Simulation summary

Compound	Case	Theory	Remark	Result
amorphous indium gallium zinc oxide with an atomic ratio of In:Ga:Zn = 4:1:1	O atom (bonded to 3 In and 1 Zn at 1.93 to 2.29 Å), quenched, defect-free, sample ID 6	r2SCAN	such values missed their lab check; a learned potential made the glass	C_Q(¹⁷O) -2.25 MHz; asymmetry parameter η of the electric field gradient tensor 0.45
SiBCN (amorphous, 8 at% H, model formula Si28B24N54C8H10)	one Xe atom, at one cell's bottleneck, in a ring of 8 Si, 3 B and 11 N atoms, centred 1.71 Å from the nearest atom of the undisturbed glass, closest contact Xe to H 2.51 Å	r2SCAN+rVV10	not checked against measurements; the glass is a bond-switching model	E_TS − E_gas for permeation (TS: highest point of the easiest path through the glass, gas: free-gas reference state) 3.33 eV; ZPE correction to the permeation barrier 0.02 eV